Simulation summary

We ran r²SCAN with HSE06 band edges on an O_{P} center in zinc-blende BP (remark: this method missed its lab check) and found that its most positive stable charge is 1 e.

When a Rh_{Zn} center in rhombohedral ZnInGaO4 in R3m, no. 160 is calculated with HSE06 hybrid DFT (remark: a further charge may be stable), the most positive stable charge is 3 e and the lower limit of the stable charge states is 0.00 e.

We ran HSE06 hybrid DFT on interstitial H in zinc-blende InAs in F-43m (remark: this method missed its lab check) and found that its most positive stable charge is 1 e and its lower limit of the stable charge states is 0.00 e.

When a Mg_{Si} center in 4H-SiC (on the 2a site with 4 C neighbours at a mean 1.88 Å) is calculated with HSE06 hybrid DFT, the most positive stable charge is 1 e.

We ran DD-RSH-CAM on a Mg_{Mo} center in 2H-MoS2 (remark: a further charge may be stable) and found that its most positive stable charge is 0.00 e.

We ran r²SCAN with HSE06 band edges on a Si_{O} center in monoclinic HfZrO4 in P21, no. 4 (an ordered alloy, on the 2a site with 2 Zr + 1 Hf + 1 O neighbours at a mean 2.21 Å) (remark: a further charge may be stable) and found that its most positive stable charge is 6 e and its lower limit of the stable charge states is -2 e.

We ran HSE06 hybrid DFT on an Y_{Zn} center in inverse spinel Zn2SnO4 in P4122, no. 91 (on the 4c site with 4 O neighbours at a mean 1.99 Å) (remark: a further charge may be stable; this method missed its lab check) and found that its most positive stable charge is 1 e and its lower limit of the stable charge states is 0.00 e.

We ran r²SCAN with HSE06 band edges on an Au_{Ga} center in β-Ga2O3 in C2/m, no. 12 (on the 4i site with 6 O neighbours at a mean 2.00 Å) and found that its most positive stable charge is 2 e and its lower limit of the stable charge states is -2 e.

We ran r²SCAN with HSE06 band edges on interstitial Al in ferroelectric LiTaO3 in R3c (remark: a lower state may be missing; the guest may have taken a host atom's site; a further charge may be stable) and found that its most positive stable charge is 3 e.

When an As_{O} center in m-HfO2 (on the 4e site with 3 Hf + 1 O neighbours at a mean 2.19 Å) is calculated with DD-RSH-CAM (remark: a further charge may be stable; this method missed its lab check), the most positive stable charge is 5 e and the lower limit of the stable charge states is -1 e.

We ran r²SCAN+rVV10 with HSE06 band edges on a Li_{Cd} center in wurtzite CdS (remark: a further charge may be stable; this method missed its lab check) and found that its most positive stable charge is 1 e and its lower limit of the stable charge states is -1 e.

When a C_{Se} center in zinc-blende ZnSe is calculated with HSE06 hybrid DFT (remark: a further charge may be stable), the most positive stable charge is 0.00 e and the lower limit of the stable charge states is -2 e.

We ran r²SCAN with HSE06 band edges on a W_{Al} center in zinc-blende AlP (remark: a charge may not be stable) and found that its most positive stable charge is 2 e and its lower limit of the stable charge states is -1 e.

We ran r²SCAN with HSE06 band edges on P on O's site in Dy2O3 in Ia-3 (remark: a further charge may be stable; this method missed its lab check) and found that its most positive stable charge is 5 e and its lower limit of the stable charge states is -1 e.

When a F_{S} center in tungstenite (WS2) in P63/mmc, no. 194 is calculated with r²SCAN+rVV10 with HSE06 band edges (remark: this method missed its lab check), the most positive stable charge is 1 e and the lower limit of the stable charge states is -1 e.

We ran DD-RSH-CAM on vanadium on the Al site in α-Al2O3 (remark: this method missed its lab check) and found that its most positive stable charge is 2 e and its lower limit of the stable charge states is -1 e.

When a Ni_{B} center in h-BN is calculated with HSE06 hybrid DFT (remark: this method missed its lab check), the most positive stable charge is 1 e.

When a P_{Si} center in beta-Si3N4 in P63/m, no. 176 is calculated with r²SCAN with HSE06 band edges (remark: this method missed its lab check), the most positive stable charge is 1 e and the lower limit of the stable charge states is -3 e.

When a P_{Te} center in t-Te is calculated with HSE06 hybrid DFT (remark: this method missed its lab check), the most positive stable charge is 0.00 e and the lower limit of the stable charge states is -1 e.

We ran HSE06 hybrid DFT on a Pt_{Mg} center in rock-salt MgO and found that its most positive stable charge is 2 e and its lower limit of the stable charge states is -2 e.

We ran HSE06 hybrid DFT on a C_{Zr} center in t-ZrO2 and found that its most positive stable charge is 4 e and its lower limit of the stable charge states is -4 e.

We ran HSE06 hybrid DFT on In on Ge's site in GeSi3 in P-4m2 (an ordered alloy) (remark: this method missed its lab check) and found that its most positive stable charge is 0.00 e and its lower limit of the stable charge states is -1 e.

When a Sn_{Ga} center in monoclinic GaAl7N8 in Cm, no. 8 (an ordered alloy) is calculated with HSE06 hybrid DFT (remark: this method missed its lab check), the most positive stable charge is 1 e and the lower limit of the stable charge states is -1 e.

We ran r²SCAN with HSE06 band edges on B on Si's site in diamond cubic Si in Fd-3m (remark: this method missed its lab check) and found that its most positive stable charge is 0.00 e and its lower limit of the stable charge states is -1 e.